Computed values

Formula; Space group; System; Method; Change in total magnetic moment of the cell on adding one H atom [μ_B]
Os3Ir2ZnSi4; R-3m; hydrogen at an interstitial site (H_i); r²SCAN; 0.00
MoB4; R-3m; hydrogen at an interstitial site (H_i); r²SCAN; 0.00
GaAlN2; Pna2_1; hydrogen at an interstitial site (H_i); r²SCAN; 1